When the neutral point defect Vac_Ca (8-fold site) in Br2Ca3Cu2O4 [I4/mmm] (33-atom cell) is calculated with LDA, the DOS within ~0.4 eV of EF is 0.255 states/eV per atom.
We ran HSE06 on the point defect Zn_Ge (next to 2 Ge, 3 Mo, 3 Si and 2 W) in Ge3MoSiW [Amm2] (1 in 18) and found that its DOS within ~0.4 eV of EF is 0.212 states/eV per atom.
When Bi3As5Te6 [Pm] is calculated with r²SCAN, the formation energy per atom is -0.02 eV/atom.
We ran PBEsol on the point defect P_Si (site 3 of 6) in GeSi6Sn3 [Cm] (1 in 18) (remark: doubtful) and found that its total spin magnetic moment of the cell is 0.287 μB and its maximum site-projected spin moment is 0.025 μB.
We ran SOGGA on a (100)-oriented surface of NpOSe [P4/nmm] (3.8 Å film) and found that its maximum site-projected spin moment is 3.205 μB.
We ran r2SCAN+D3(BJ) on the (10-10) surface of α-UO3 [P-3m1] (9.8 Å film) (remark: doubtful: it includes the strain energy of another functional's geometry) and found that its surface energy γ is 0.87 J/m2.
We ran PBEsol on the point defect Re_W in monoclinic MgO4W (1 in 4) (remark: doubtful: two programs disagree under PBEsol) and found that its maximum site-projected spin moment is 0.411 μB.
We ran N12-SX on Pt substituting for Ni (site 1 of 2) in SrNi4O8 [R-3m] (1 in 8) and found that its computed largest energy gap near the Fermi level is 0.817 eV, its computed HOMO-LUMO gap is 0.000 eV, its total spin magnetic moment of the cell is 4 μB and its maximum site-projected spin moment is 1.655 μB.
When a (100)-oriented surface of Al5Ni4Ru [C2/m] (11.8 Å film) is calculated with HSE12s, the work function φ is 4.23 eV.
When Br6MgRbSb [P312] is calculated with r²SCAN (remark: doubtful), the electron band mass is 1.13 m0.
When Al5CuY3 [P-62m] is calculated with r²SCAN, the a-axis length is 6.987 Å, the unit cell dimension c is 4.315 Å, the density is 4.235 g/cm3, the mean nearest-neighbor separation is 2.765 Å and the closest atom–atom distance is 2.707 Å.
We ran r²SCAN on VCo2Si3 [R3m] and found that its DOS within ~0.4 eV of EF is 0.447 states/eV per atom.
When the point defect Ir_Ni in Ni3Si [Pm-3m] (1 in 24) is calculated with r²SCAN, the substitution energy is 0.38 eV.
We ran PBEsol on the point defect F_O in O2PdRb2 [Immm] (1 in 14) and found that its substitution energy is -0.42 eV.
We ran HSE06 on the point defect Mg_Zn (site 3 of 3) in Pd4Sr2Zn5 [Fmmm] (1 in 15) and found that its substitution energy is 0.23 eV.
We ran r²SCAN on Ge substituting for C in Nb4AlSnC2 [P-6m2] (1 in 8) and found that its substitution energy is 3.62 eV.
We ran HSE06 on the point defect Bi_Sn in Ca2O4Sn [Imma] (1 in 4) (remark: doubtful: it includes the strain energy of another functional's geometry) and found that its substitution energy is 2.95 eV.
We ran LDA on a (100)-oriented surface of S2TeZn3 [Imm2] (9.9 Å film) and found that its conduction band minimum below the vacuum level is 4.02 eV.
When a (100)-oriented surface of Ag3AsS4 [I-42m] (5.6 Å film) is calculated with PBEsol, the computed lowest direct bandgap is 1.541 eV.
When the point defect C_S in PS2Zr2 [R-3m] (1 in 14) is calculated with r2SCAN+D3(BJ), the a-axis length is 3.676 Å, the unit cell dimension c is 26.67 Å, the average distance from the dopant site to its 3 nearest neighbors is 2.091 Å and the per-atom volume change ΔV/V0 is 0.033 %.
We ran PBEsol on a (10-10)-oriented surface of FeGa3Ge2La3 [P-62m] (18.5 Å film) and found that its DOS within ~0.2 eV of EF is 0.443 states/eV per atom.
When the (110) surface of CrFeCoGa [F-43m] (6.0 Å film) is calculated with PBEsol (remark: doubtful), the mean nearest-neighbor separation is 2.349 Å, the distance between the top and bottom atomic planes of the slab is 4.564 Å and the closest atom–atom distance is 2.299 Å.
When the point defect Sb_Ta in N5Ta4 [I4/m] (1 in 16) is calculated with BEEF-vdW (remark: doubtful: it includes the strain energy of another functional's geometry), the substitution energy is 6.10 eV.
We ran LAK on the point defect Au_Mg in C2Mg [P4_2/mnm] (12.5% Au) and found that its total spin magnetic moment of the cell is 1 μB and its maximum site-projected spin moment is 0.460 μB.
We ran HSE06+D3 on an atomically thin sheet of Mo2SSe3 [Pmc2_1] (1 layer) and found that its mean nearest-neighbor separation is 2.445 Å, its out-of-plane distance between the outermost atoms is 3.358 Å, its a-axis length is 3.233 Å and its cell length b is 5.595 Å.
When the (010) surface of Pt3SSe3Te2 [Cm] (3.9 Å film) is calculated with HSE06 (remark: doubtful: this k-mesh is coarse for a metal), the ionization potential is 5.31 eV.
When the point defect Bi_Mo (3-fold site) in MoReS3Te [Pm] (1 in 4) is calculated with rVV10, the substitution energy is 3.61 eV.
When a (10-10)-oriented surface of InLaNi [P-62m] (12.8 Å film) is calculated with PBEsol, the surface energy γ is 1.21 J/m2.
We ran PBEsol on a (010)-oriented surface of AuBa2Se [Pmmn] (13.1 Å film) and found that its work function φ is 2.53 eV.
When Ni substituting for Cu in ZrCuGeAs [P4/nmm] (1 in 8) is calculated with HSE06, the DOS within ~0.4 eV of EF is 0.159 states/eV per atom.
We ran PET-OMAD-S+D3(BJ) (machine-learned potential) on AuBiTe3 [Cmc2_1] and found that its formation energy per atom is 0.06 eV/atom.
We ran HSE06 on a (001)-oriented surface of Cl4Pa [I4_1/amd] (11.2 Å film) and found that its ionization potential is 6.14 eV.